According to HSE06-D3(BJ)//r²SCAN+rVV10, the reaction In* + 3 F* + 2 NH3(g) → In vacancy + InF3(NH3)2(g) at a top In atom (originally bonded to 3 O and 3 F) on fluorinated bixbyite In2O3(111), with 3.4 F per nm² (1.78 nm² cell) (remark: not checked against measurements) has an overall reaction energy per atom removed of 3.57 eV.

At the r²SCAN level, hydrogen replacing oxygen in o-hafnium(IV) oxide (Pca2₁) (at the 4a Wyckoff position with 4 Hf + 3 O neighbours, average distance 2.33 Å) (remark: this charge state isn't settled) shows a Bader charge of the H atom (defect charge -3) of -0.70 e.

At the LAK on r²SCAN geometries level, an O atom (bonded to 2 In and 1 Zn; 2.83 Å from the defect) at interstitial H (charge -1; as H on metal; nearest metals In at 2.0 Å, In at 2.0 Å, Zn at 2.8 Å, In at 2.9 Å and In at 3.8 Å) in amorphous In-Zn oxide (In:Zn = 1:1) (remark: such values missed their lab check; a learned potential made the glass; usually not the lowest form at this charge) shows a quadrupole coupling C_Q of ¹⁷O of 4.39 MHz.

According to scalar-relativistic r²SCAN, the F–Os pair (neutral atoms, isolated) (lowest-lying state found, classical elastic scattering, repulsive part of the interaction, F initially at rest, vs. Os lab kinetic energy) (remark: not checked against measurements) has a nuclear stopping cross section (at 1101 eV) of 536 eV Å², a nuclear stopping cross section (at 3304 eV) of 1000 eV Å², a nuclear stopping cross section (at 11013 eV) of 1800 eV Å² and a nuclear stopping cross section (at 33039 eV) of 2670 eV Å².

At the rev-vdW-DF2//r²SCAN+rVV10 level, the reaction [C6H6N]* + WCl5 → Cl* + [C6H6N]WCl4 at a full inhibitor layer of aniline (bound by aniline → C6H6N* + ½ H2; 4.5 per nm²) on bare (100) face of TiN (supercell area of 1.78 nm²) (remark: not checked against measurements; an inhibitor lifts off the surface, over an unknown barrier; from a constrained structure, not a true saddle) shows a transition-state energy (relative to the separated reactants) of -1.18 eV.

According to r²SCAN, hexagonal NbRh₃ (P6₃/mmc) (remark: not checked against measurements) has a share of the projected density of states at the Fermi level (Nb s orbitals) of 2 %, a share of the projected density of states at the Fermi level (Nb p orbitals) of 1 %, a share of the projected density of states at the Fermi level (Nb d orbitals) of 13 %, a share of the projected density of states at the Fermi level (Rh s orbitals) of 5 %, a share of the projected density of states at the Fermi level (Rh p orbitals) of 4 % and a share of the projected density of states at the Fermi level (Rh d orbitals) of 75 %.

According to DLPNO-CCSD(T)/CBS//B3LYP-D4 plus ωB97M-V/SMD solvation, the aqueous process yielding Si(OH)₃(OP(O)(OH)₂) + SiH₄ from H₃PO₄ + Si(OH)₃(SiH₃) (in pure water, 1 M undissociated molecules, continuum solvation only) (remark: checked against only a few measurements) has a Gibbs energy of reaction at 25 °C of -120.0 kJ/mol.

According to LC-ωPBE-D3(BJ)/SMD//B3LYP-D4 with no outer waters, the aqueous conversion of [TiF(H2O)5]³⁺ (octahedral, singlet) to [TiF(H2O)7]³⁺ (dodecahedral, singlet) (atom balance closed with H2O(liq)) (remark: not checked against measurements) has a standard Gibbs energy change at 25 °C of 37.6 kJ/mol.